First-principles data

CH3* → CH2* + H* on Al/Rh-terminated RhAl(110) by r2SCAN+rVV10//rev-vdW-DF2 (remark: the same calculation in rev-vdW-DF2 missed its lab check) -> activation barrier relative to the adsorbed reactant 0.70 eV
amorphous multicomponent oxide with In, Ga and Zn cations in a mole ratio of 1:2:1, H atom (of a hydroxyl; nearest O at 0.969 and 2.30 Å; its O has Ga at 2.05 Å (which has 5 O), In at 2.15 Å (3 O)) at interstitial H (charge -1; as a hydroxyl; nearest metals Ga at 2.4 Å, In at 2.5 Å, Ga at 3.0 Å, In at 3.3 Å and Ga at 3.3 Å) by HSE06 on r2SCAN geometries (remark: such values missed their lab check, which had only other elements; a learned potential made the glass; metals trap two of the electrons, and in HSE06 such forms are almost never as stable as charge +1; includes a lasting rearrangement of the glass) -> ²H quadrupole coupling constant C_Q 0.294 MHz, quadrupolar asymmetry parameter ηQ 0.05
decomposition of adsorbed CH3NCH2 to adsorbed CH3N and adsorbed CH2 on Ni/Si-terminated NiSi(111) by harmonic transition-state theory on optB88-vdW//rev-vdW-DF2 (remark: the same calculation in rev-vdW-DF2 missed its lab check on barriers) -> log10 of the forward rate constant in s⁻¹ at 200 °C 3.1, log10 of the forward rate constant in s⁻¹ at 300 °C 5.0, log10 of the forward rate constant in s⁻¹ at 400 °C 6.4, log10 kb (s⁻¹ per site, unit coverages) at 300 °C 1.3, log10 of the probability of reaction per surface impingement from the gas at 300 °C 0.0
planar-constrained hexagonal h-GaN with 8.33% of the cations replaced by Mg and 8.33% by Hf, stress-free, Ga40Mg4Hf4N48 SQS supercell, one configuration by r2SCAN+rVV10 (remark: not checked against measurements) -> energy difference from the wurtzite phase, E − E_wurtzite 340.3 meV per formula unit